DFT results

Task: estimate the r²SCAN+rVV10 result for the reaction SiMe2(nBu)(NMe2) → C8H20NSi* + H* (by C-H scission, on the surface's metal atoms; SiMe2(nBu)(NMe2) = butyl(dimethylamino)dimethylsilane) on bare (100) face of TiN (1.16 nm² surface unit cell) (remark: this method missed its lab check on barriers; crowded by its periodic images).
Answer: activation barrier (from the adsorbed state) 1.52 eV and transition-state energy (relative to the separated reactants) -0.01 eV

Task: estimate the r²SCAN+rVV10 result for the etch step (*O)3SiF + F(g) → (*O)2SiF2 + *O• (F• breaking the Si-O back bond, from the Si side) on α-cristobalite SiO2(101) with 4.9 F per nm² (1.63 nm² cell) (remark: this method missed its lab check on barriers; a barrierless path may exist; semilocal DFT tends to lower or remove radicals' barriers).
Answer: activation barrier (from the adsorbed state) 0.06 eV, transition-state energy (relative to the separated reactants) -0.33 eV, reverse barrier 0.69 eV and overall barrier (largest rise from any state to a later one) 0.06 eV

Task: estimate the r²SCAN+rVV10 result for the reaction SiHCl3(g) → SiCl3* + H* (dissociative adsorption) at two top atoms that surface each other across a trough (bare Si and bare Si) on Si(110) with H termination away from the reaction site (surface cell area 1.25 nm²) (remark: this method missed its lab check on barriers).
Answer: activation barrier (from the adsorbed state) 0.25 eV, transition-state energy (relative to the separated reactants) -0.06 eV, reverse barrier 2.24 eV and overall barrier (largest rise from any state to a later one) 0.25 eV

Q: What does HSE06-D3(BJ)//r²SCAN+rVV10 give for the ligand transfer F* + Al(CH3)3 → CH3* + AlF(CH3)2, which hands CH3 to a top Hf atom (originally bonded to 5 F and 1 O) on a-HfO₂ surface, F surface density 6.7 nm⁻² (surface unit cell of 1.19 nm²) (remark: r2SCAN+rVV10 missed its lab check on barriers; a higher saddle may lie on the way; a lower path may exist; one patch of a glass that a learned potential made; the surface is metastable, as it has a lower form)?
A: The activation barrier (from the adsorbed state) is 0.60 eV, the transition-state energy (relative to the separated reactants) is -0.59 eV, the reverse barrier (from the adsorbed products) is 0.94 eV and the overall barrier (largest rise from any state to a later one, desorption included) is 1.68 eV.

Task: estimate the rev-vdW-DF2//r²SCAN+rVV10 result for the etch step *CoCl2 + *Cl → CoCl3(g) (the Co is an adatom, and takes Cl from the terrace) on Co(0001) whose terrace holds 1.2 Cl atoms per nm² (surface unit cell of 0.84 nm²) (remark: not checked against measurements; a higher saddle may lie on the way; the saddle may be that of another motion).
Answer: activation barrier 0.47 eV and reverse barrier (from the adsorbed products) 0.13 eV

Q: What does rev-vdW-DF2//r²SCAN+rVV10 give for the reaction O-H* + MoO2Br2 → O-MoO2Br* + HBr on amorphous Al2O3 with 7.2 OH per nm² (1.11 nm² cell) (remark: r2SCAN+rVV10 missed its lab check on barriers; includes a surface proton's move; one patch of a glass that a learned potential made; other bonds change too; the slab has a lower form)?
A: The activation barrier (from the adsorbed state) is 0.66 eV.

Task: estimate the RPBE//r²SCAN+rVV10 result for the etch step (*Ge)2SiH2 → the surface without it + SiH2(g) (SiH2 leaving; once the site has reacted with 1 H2) on (2×1)-reconstructed Si₀.₅Ge₀.₅(100) surface with each dimer atom terminated by one hydrogen atom (Si center, neighbors before reaction H (1.49 Å), H (1.49 Å), Ge (2.38 Å) and Ge (2.38 Å), scission of the 2.38 Å bond, 1.22 nm² cell) (remark: r2SCAN+rVV10 missed its lab check on barriers; no saddle was found; one random arrangement of the alloy).
Answer: activation barrier 3.22 eV

Task: estimate the HSE06-D3(BJ)//r²SCAN+rVV10 result for the etch step (*Ge)2(*GeH)GeH + H2O(g) → (*Ge)(*GeH)GeH(OH) + *GeH (H2O breaking the Ge-Ge back bond) on Ge(100)-(2×1), with one H on each dimer atom (1.28 nm² cell) (remark: r2SCAN+rVV10 missed its lab check on barriers).
Answer: activation barrier (from the adsorbed state) 1.82 eV, transition-state energy (relative to the separated reactants) 1.59 eV, reverse barrier 0.75 eV and overall barrier (largest rise from any state to a later one) 1.82 eV

Task: estimate the r²SCAN+rVV10 result for the reaction PH3(g) → PH2* + H* (dissociative adsorption; PH2 goes to the Si atom and H to the C atom) at an atom of a step's edge and a top atom bonded to it (bare Si and bare C) on 4H-SiC(0001̄) with bilayer-height steps and H termination away from the reaction site (surface cell area 2.62 nm²) (remark: this method missed its lab check on barriers).
Answer: activation barrier (from the adsorbed state) 0.61 eV, transition-state energy (relative to the separated reactants) -0.22 eV and reverse barrier 2.70 eV

Task: estimate the HSE06-D3(BJ)//r²SCAN+rVV10 result for the etch step (*N)SiF3 + *Si-F → *N-*Si + SiF4(g), where the two that stay were already bonded before the step (SiF4 leaving, with a neighbour's F; once the site has reacted with 2 HF) on (0001) face of beta-Si₃N₄ bearing 6.0 fluorine atoms and 6.0 NH per square nanometer (surface unit cell of 1.50 nm²) (remark: r2SCAN+rVV10 missed its lab check on barriers; a higher saddle may lie on the way; the saddle covers only part of the step).
Answer: activation barrier 2.77 eV and overall barrier (largest rise from any state to a later one, desorption included) 3.13 eV

Q: What does rev-vdW-DF2//r²SCAN+rVV10 give for the etch step *MoO + *F → MoOF(g) (the Mo is an adatom, and takes F from the terrace) on Mo(110) with 3.6 F per nm² on its terrace (1.12 nm² cell) (remark: not checked against measurements)?
A: The activation barrier is 0.30 eV and the reverse barrier (from the adsorbed products) is 0.58 eV.

Q: What does optB88-vdW//r²SCAN+rVV10 give for the reaction N-H* + MoO2(acac)2 → N-MoO2(acac)* + Hacac (MoO2(acac)2 = bis(acetylacetonato)dioxomolybdenum) on AlN(0001) with 3/4 ML NH₂ and 1/4 ML NH₃ on the top-layer Al atoms (1.00 nm² surface unit cell) (remark: r2SCAN+rVV10 missed its lab check on barriers; a higher saddle may lie on the way; an unconfirmed saddle; crowded by its periodic images; the polar slab has an unscreened field)?
A: The activation barrier (from the adsorbed state) is 1.95 eV.

Q: What does rev-vdW-DF2//r²SCAN+rVV10 give for the reaction Cl* + H* → HCl(g) (recombinative desorption) at the two atoms of one dimer (Ge-Cl and Ge-H) on otherwise clean Ge0.875Sn0.125(001)-2×1, strained to the lattice of Ge (−1.9%) (2.56 nm² cell) (remark: r2SCAN+rVV10 missed its lab check on barriers; one random arrangement of the alloy)?
A: The activation barrier is 1.36 eV, the reverse barrier (from the adsorbed products) is 0.07 eV and the overall barrier (largest rise from any state to a later one, desorption included) is 1.52 eV.